DFT results

Q: What does HSE give for Ir_Ti in hcp Ti (1 of 36 replaced)?
A: The substitution energy is -1.09 eV.

Task: estimate the r²SCAN result for a neutral O interstitial in Co2Pt2Ni3 (C2/m) (28-atom cell).
Answer: density of states within about 0.4 eV of the Fermi level 0.893 states/eV per atom, spin polarisation near the Fermi level -69.40 %, net spin moment of the cell 28.64 μB and largest spin moment on one atom 2.121 μB

Q: What does r²SCAN give for Fe_Rh in Al3Rh (P4_2/mnm) (1 of 8 replaced)?
A: The substitution energy is 1.72 eV.

Task: estimate the r2SCAN+D4 result for the (10-10) surface of CuAuO2 (P63/mmc) (10.3 Å film).
Answer: density of states within about 0.2 eV of the Fermi level 0.443 states/eV per atom, spin polarisation near the Fermi level -1.70 % and largest spin moment on one atom 0.024 μB

Q: What does AM05 give for Sb_Ge in Ca2GeO4 (Fddd) (1 of 6 replaced)?
A: The net spin moment of the cell is 0.974 μB and the largest spin moment on one atom is 0.212 μB.

Task: estimate the r²SCAN result for Cu_Co in Sn2Co (I4/mcm) (1 of 8 replaced).
Answer: density of states within about 0.4 eV of the Fermi level 0.480 states/eV per atom

Q: What does GGA-PBEsol give for BaO3 (Aea2)?
A: The shear modulus (Hill average) is 17.73 GPa, the Young's modulus (Hill average) is 47.82 GPa and the Poisson's ratio (Hill average) is 0.349.

Task: estimate the r2SCAN+D3(BJ) result for P_S (next to 1 Hf and 2 Sn) in SnNbHf2S8 (P2/m) (1 of 16 replaced).
Answer: lattice constant a 5.884 Å, lattice constant b 3.571 Å, lattice constant c 12.60 Å, mean distance from the doped site to its 3 nearest neighbours 2.561 Å and change in volume per atom 1.094 %